| Compound | Space group | Case | Method | Mean outward displacement of first-shell atoms from the defect site [Å] | Maximum host-atom displacement [Å] |
|---|---|---|---|---|---|
| Sr-Au-Ga-Al compound Sr₂Au₄Ga₃Al | P4̄m2, no. 115 | neutral antisite Ga on the Au sublattice (site 1 of 3), 30-atom cell | r²SCAN | -0.003 | 0.101 |
| Mo₃Se₇TeW | Pm, no. 6 | neutral missing Se atom (site 7 of 7), 24-atom cell | r2SCAN+rVV10 | -0.044 | 0.064 |